Calculated properties

Within DFT-PBEsol, Ba2ZrTiO6 (Fm-3m) (started as R3m) is found to have an energy per atom referenced to the Fm-3m structure of 0.00 meV atom⁻¹.
Within SCAN, Al2Cu (P4/mmm) (remark: doubtful: it includes the strain energy of another functional's geometry) is found to have an energy per atom referenced to the Fm-3m structure of 156.9 meV atom⁻¹.
ZrS2 (zirconium disulphide) (P4_2/nmc, tetragonal) was studied in DFT-PBEsol, where its energy per atom referenced to the Fm-3m structure equals -55.57 meV atom⁻¹.
Cu2Te (dicopper telluride) (C2/c, monoclinic) was studied in DFT-PBE, where its energy per atom referenced to the Fm-3m structure equals 7.77 meV atom⁻¹.
Within r²SCAN+D3(BJ), Ba2AlTaO6 (barium aluminum tantalate) (Fm-3m, cubic) (initialized in the C2/m phase) is found to have an energy per atom referenced to the Fm-3m structure of 0.01 meV atom⁻¹, a Poisson's ratio (Voigt–Reuss–Hill average) of 0.250, a longitudinal sound speed in the polycrystalline material of 6.549 km s⁻¹, a polycrystalline transverse sound velocity of 3.782 km s⁻¹ and a Debye characteristic temperature from elastic data of 537.7 K.
Within DFT-PBEsol, Ba2TiRuO6 (P4/mmm, tetragonal) (remark: doubtful: it includes the strain energy of another functional's geometry) is found to have an energy per atom referenced to the Fm-3m structure of 12.36 meV atom⁻¹.